Computed values

Within r2SCAN+U, BaMo2O2(P2O7)2 (space group P21/c) is found to have a nearest neighbours (P–O) of 1.48 Å, a nearest neighbours (Mo–O) of 1.68 Å and a nearest neighbours (Ba–O) of 2.67 Å.

SrAu2F8 (space group I422) was studied in r²SCAN, where its nearest neighbours (Au–F) equals 1.93 Å and its nearest neighbours (Sr–F) equals 2.52 Å.